Compound & Symmetry & Method & Remark & Energy relative to the composition-weighted average of GeS and GeSe in their P3m1 forms [meV atom⁻¹] \\
\hline
Ge$_4$Se$_3$S & Cm & SevenNet-l3i5 (machine-learned potential) & doubtful: it includes the strain energy of another functional's geometry & -0.705 \\
Ge$_8$Se$_5$S$_3$ & Cm & HSE & doubtful: it includes the strain energy of another functional's geometry & 4.675 \\